Calculated properties

Calculations on O on As's site next to a vacancy of Ga in zinc-blende GaAs (F-43m) (charge -1, spin 1/2, about Cs symmetry) with HSE06 yield a net spin magnetization summed over all As sites of 0.84 electrons, a net spin magnetization summed over all Ga sites of 0.15 electrons and a net spin magnetization summed over all O sites of 0.00 electrons.

With DD-PBE0 on HSE06 geometries, we obtain for As on Si's site next to B on Si's site in α-quartz SiO2 (P3221) (charge +1, spin 1/2, about C1 symmetry) (remark: HSE06, which gave the structure, may spread the hole too far) a net spin magnetization summed over all As sites of 0.00 electrons, a net spin magnetization summed over all B sites of -0.02 electrons, a net spin magnetization summed over all O sites of 1.03 electrons and a net spin magnetization summed over all Si sites of -0.01 electrons.